Y4ZnGa3 (Imm2), (010) surface, 6.4 Å film by HSE06 hybrid DFT (remark: doubtful: it includes the strain energy of another functional's geometry) → surface energy 1.4 J/m²
Ta₂VO₆ (tantalum vanadium oxide) (P3̄1m, no. 162), (112̄0) surface, film thickness 7.7 Å by DFT (PBEsol) → surface energy 1.3 J/m²
(010)-oriented Y₄N₂STe₂ surface (C2/m, no. 12), film thickness 7.9 Å by HSEsol+SOC (remark: doubtful: it includes the strain energy of another functional's geometry) → surface energy 1.0 J/m²
Zr2N2O (I4/mmm), (101) surface, 11.3 Å film by DFT-LDA (remark: doubtful: it includes the strain energy of another functional's geometry) → surface energy 1.2 J/m²